Simulation summary

potassium strontium cadmium antimonide K2SrCdSb2 [#26] by r2SCAN -> volume per atom 33.9 A^3/atom
tungsten rhenium telluride WReTe4 [#187], on the lattice of TiReTe4 by vdW-DF-cx -> theoretical electronic band gap 0.00 eV
Ge3Si5 [Amm2], +1% biaxial strain in the (100) plane by SevenNet-0 (machine-learned potential) -> volume per atom 21.7 A^3/atom
rubidium iron oxide Rb4Fe2O5 [#15] by PBE+U -> E_f -1.68 eV atom⁻¹